DFT results

We ran TM on La₄Sr (I4/mmm, tetragonal) and found that its electronic DOS in a window of about ±0.2 eV centered on the Fermi energy is 1.525 states/eV per atom.
When Ag2SnGeSi2P6 (P1) is calculated with r2SCAN meta-GGA, the avg. distance from Sn to its 4 NNs is 2.510 Å.
When a neutral N vacancy (next to 4 Cr and 2 Ti) in CrTi3C2N2 (P4mm) (32-atom cell, from the pure elements) is calculated with PET-OMat-S (machine-learned potential), the formation enthalpy is 1.46 eV.
We ran DFT-LDA on the (001) surface plane of CoCaF₄ (I4₁/a, tetragonal) (slab thickness = 8.2 Å) (remark: doubtful: it includes the strain energy of another functional's geometry) and found that its surface energy is 0.75 J/m^2.